First-principles data

r2SCAN molecular dynamics gives the recoil ejection of Si(OH) from the surface of reconstructed amorphous SiO$_2$ with OH (one run with Si(OH) recoiling as a unit at an initial 25.65 eV along the outward normal, bound to the surface by 3 Si–O bonds, its Si starting 1.69 Å below the uppermost atom, 1.45 nm² supercell at 0 K) (remark: a learned potential made the glass) a magnetization integrated over the atomic spheres of the Si(OH) at 55.2 fs of 0.01 Bohr magnetons, a magnetization integrated over the atomic spheres of the Si(OH) at 66.03 fs of 0.00 Bohr magnetons and a magnetization integrated over the atomic spheres of the Si(OH) at 80.16 fs of 0.19 Bohr magnetons.